Computed values

## amorphous HfO2 surface at a coverage of 6.7 OH per nm², surface O atom (bonded to 3 Hf, and to Hf of the adsorbate; 3.6 Å below the adsorbate-free surface's top heavy atom; one of 2 alike) beside intact adsorbed Hf(OMe)4, surface coverage 0.84 nm⁻²
r2SCAN on r2SCAN+rVV10 geometries results
remark: one small patch, and a learned potential made the glass
Bader charge of O (ground state): -1.34 e
Bader charge of O (with the core hole, counting its charge): -0.81 e
range of the initial-state O 1s shifts over the like atoms (highest less lowest): 0.14 eV

## amorphous Al2O3 surface at a coverage of 7.2 OH per nm², surface O atom (bonded to 2 Al, and to C of the adsorbate; 0.9 Å below the adsorbate-free surface's top heavy atom) beside reacted CH2 (turned into CH3 (with H from the slab, on O)), surface coverage 0.90 nm⁻²
r2SCAN on r2SCAN+rVV10 geometries results
remark: one small patch, and a learned potential made the glass; the surface is metastable, as it has a lower form; other products may be lower
Bader charge of O (ground state): -1.44 e
Bader charge of O (with the core hole, counting its charge): -0.82 e

## α-cristobalite SiO2(101) with 4.9 single silanols per nm², O atom (in C9H24HfN3O3; bonded to 2 O) of the adsorbed product of the step O-Hf(NEtMe)3* + O3 → O-Hf(NEtMe)2(NMeCHMe-OOOH)* (earlier: Hf(NEtMe)4 binds at O-H and loses NEtMe as HNEtMe), coverage 0.61 per nm²
r2SCAN on r2SCAN+rVV10 geometries results
remark: the product may have lower forms
Bader charge of O (ground state): -0.07 e

## InGaZnO4 [P2/m, #10], complex formed by Li at the Zn position and Hf at the In position, row-ordered Ga/Zn, charge state 0, at the In site coordinated by 6 O (2.17–2.23 Å)
DFT (r2SCAN) results
Bader charge of O (one atom 3.2 Å from the defect's centre): -1.33 e
Bader charge of O (one atom 3.6 Å from the defect's centre): -1.31 e
Bader charge of O (one atom 3.8 Å from the defect's centre): -1.31 e
Bader charge of Ga (one atom 4.1 Å from the defect's centre): 1.89 e
Bader charge of O (one atom 4.2 Å from the defect's centre): -1.30 e
Bader charge of O (one atom 4.3 Å from the defect's centre): -1.30 e